crystal; space group; case; method; remark; result
the reaction MoO2Cl* → MoO2* + Cl* on Si-terminated hexagonal MoSi2(10-11); -; -; rev-vdW-DF2; this method puts whole depositions too far uphill; energy of reaction with all species adsorbed separately -0.09 eV
monoclinic ZrO2; P21/c; averaged over directions; r²SCAN + Boltzmann transport (3- and 4-phonon scattering); "not checked against measurements; the host's anharmonic force constants fit less well than usual"; isotopically pure lattice thermal conductivity at room temperature 10.9 W/m·K